First-principles data

Task: estimate the SevenNet-l3i5 (machine-learned potential) result for orthorhombic Cd2SnO4 (remark: without LO-TO splitting).
Answer: maximum zone-center phonon frequency (no LO-TO splitting) 562 cm-1

Q: What does MACE-MPA-0 (machine-learned potential) give for Ru6GeSi2 [P-62m]?
A: The volume per atom is 14 Å^3/atom.

Task: estimate the PBE+U result for trigonal SrFe2Ge2O8 [P-3, No. 147].
Answer: volume per atom 16 Å^3/atom

Task: estimate the revPBE result for rhombohedral ScAlO3 [R32, No. 155] (at p = 2 GPa) (remark: doubtful).
Answer: harmonic mean of the directional hole effective masses 1.248 m₀